First-principles data

formula & space group & case & functional & remark & result \\
\hline
PtInF6 & C2/m & - & optB88-vdW & without LO-TO splitting & top optical phonon 498 cm-1 \\
HfZr$_4$NbN$_6$ & P3m1 & Se$_\text{N}$ center (site 6 of 6), 1/18 substitution & r²SCAN+SOC & - & substitution energy 3.28 eV \\
CaMgF$_4$ & - & (001)-oriented film, around 8 Å in thickness, indices relative to the ordered structure's axes, outermost F exchanged for Cl & HSEsol & - & calculated smallest direct gap 6.503 eV \\
ScTiNi & Pnma & - & PET-OMat-S (machine-learned potential) & - & shear modulus (Hill average) 37.17 GPa; Young's modulus (Hill average) 99.26 GPa; Poisson's ratio (Hill average) 0.335; longitudinal speed of sound in a polycrystal 5.493 km/s; transverse speed of sound in a polycrystal 2.735 km/s; elastic Debye temperature 356.2 K \\